r²SCAN predicts that Hg4ZnS4Se (R3m) has a formation energy of -0.33 eV/atom. HSE06 predicts that Ni3Co2 (Cmmm) has a formation energy of -0.07 eV/atom. HSE06 predicts that Sn5S3Se2 (Immm) (remark: doubtful: it includes the strain energy of another functional's geometry) has a formation energy of -0.35 eV/atom. LAK gives TaPtSi (P-62m) a formation energy of -0.68 eV/atom. r²SCAN predicts that Rb2WBr2I4 (I4/mmm) has a formation energy of -1.06 eV/atom. LDA gives MgSn5Te6 (C2/m) (remark: doubtful: it includes the strain energy of another functional's geometry) a formation energy of -0.34 eV/atom. MACE-MPA-0 (machine-learned potential) gives Na2SrO2 (P-3m1) a formation energy of -1.91 eV/atom. SevenNet-0 (machine-learned potential) predicts that HfCuSi (Pnma) has a formation energy of -0.61 eV/atom. MS0 predicts that Os2Au5Si (Pbam) (remark: doubtful: it includes the strain energy of another functional's geometry) has a formation energy of 0.36 eV/atom. PBEsol predicts that HfCd (P4/nmm) has a formation energy of -0.11 eV/atom. LDA predicts that Ir4AgGa3 (P4/mmm) has a formation energy of -0.19 eV/atom. r²SCAN predicts that Y4SiSe3 (I4/mmm) (remark: doubtful: it includes the strain energy of another functional's geometry) has a formation energy of -1.84 eV/atom.